DFT results

HSE06+D3 gives CCl2F2 (Fdd2) (at 2 GPa) a mean electron mass of 2.29 electron masses.
HSE06 predicts that Mg3P2 (C2/m, No. 12) (-0.8% biaxial strain in the (001) plane) has a longest distance from Mg to its first shell of neighbours of 3.050 Å and a strain normal to the (001) plane of 0.430 %.
PET-OMAD-S (machine-learned potential) gives Ba2AlO4 (I4/mmm) a shear modulus (Hill average) of 46.53 GPa, a Young's modulus (Hill average) of 121.1 GPa, an elastic constant C11 of 156.1 GPa, an elastic constant C12 of 78.69 GPa, an elastic constant C13 of 70.31 GPa and an elastic constant C33 of 161.1 GPa.
HSE06 predicts that SbTeSe3 (P21/m, No. 11) (at 1.5 GPa) has a calculated band gap of 0.0 eV.
optB88-vdW gives BaIrPtS6 (P312, No. 149) a density of states within about 0.2 eV of the Fermi level of 0.953 states/eV per atom.
HSE06+D3(BJ) gives CrCoTe (Cmcm, No. 63) (at 4 GPa) a bulk modulus of 108 GPa.
r²SCAN+D3(BJ) gives Re4S5Se2Te (P3m1, No. 156) a density of 8.547 g/cm³, a mean distance to the nearest neighbour of 2.445 Å, a lattice constant a of 3.279 Å, a lattice constant c of 24.85 Å and a mean distance from the Re site to its 6 nearest neighbours of 2.462 Å.
PET-MAD-S 1.6 (machine-learned potential) gives Ruddlesden–Popper Sr4Ti3O10 (at 6 GPa) a volume of 12 Å³ per atom.
HSE06 predicts that Rb3RhH6 (Fm-3m, No. 225) (at 6 GPa) has a mean electron mass of 0.55 electron masses.
PBEsol predicts that TlSbF6 (R-3, No. 148) has a bulk modulus of 16 GPa.
r²SCAN+rVV10 gives PtZrSe3Te (Pm, No. 6) (-0.75% uniaxial strain along [001]) a volume of 24 Å³ per atom.
PBEsol gives Ru7Si2O12 (C2/c, No. 15) (on the lattice of Fe7Si2O12) a net moment of 0.0 μB per atom.
optB88-vdW gives BiSb3Te3 (R-3m, No. 166) a calculated band gap of 0.0 eV.
LDA gives BiCrCl6 (C2, No. 5) (spins parallel) a calculated band gap of 1.2 eV.
r²SCAN+rVV10 predicts that W3MoSe2Te6 (P3m1, No. 156) has an energy of formation of -0.2 eV per atom.
vdW-DF3-opt1 gives Hf2Pd2GaBi (P-4m2, No. 115) an elastic constant C33 of 183.8 GPa, an elastic constant C44 of 57.60 GPa, a Poisson's ratio (Hill average) of 0.326, a longitudinal speed of sound in a polycrystal of 4.141 km/s, a transverse speed of sound in a polycrystal of 2.106 km/s and an elastic Debye temperature of 256.7 K.
PBEsol gives VCo4Ga3 (Cmmm) (Cmmm order with 42% unlike pairs) an energy of formation of -0.3 eV per atom.
PET-OMat-S (machine-learned potential) predicts that full-Heusler ZrCo2Ga (Fm-3m) (-2% biaxial strain in the (001) plane) has an energy relative to the unstrained cell of 7.560 meV/atom and a mean in-plane stress, positive in tension of -3.965 GPa.
MACE-MPA-0 (machine-learned potential) predicts that Y3NbO7 (Cmcm, No. 63) (remark: without LO-TO splitting) has a top optical phonon of 866 cm⁻¹.
HSE06 predicts that CrRh2In (I4/mmm, No. 139) has a largest spin moment on one atom of 3.347 μB.
PET-OMat-S (machine-learned potential) gives Ca4NiAg3 (Pmm2, No. 25) (remark: without LO-TO splitting) a top optical phonon of 193 cm⁻¹.
DD-RSH-CAM predicts that BaReF6 (R-3) has a calculated band gap of 8.9 eV.
rev-vdW-DF2 gives NbMoSeTe3 (P-6m2) an energy of formation of -0.4 eV per atom.
Experimentally, unstrained MgSiO3 (enstatite, Pbca) has a band gap of 8.8 eV (300 K, normal-incidence specular reflectance). r²SCAN+D3(BJ) predicts that MgSiO3 (P21/c, No. 14) (+3% biaxial strain in the (100) plane) has a calculated smallest direct gap of 5.566 eV.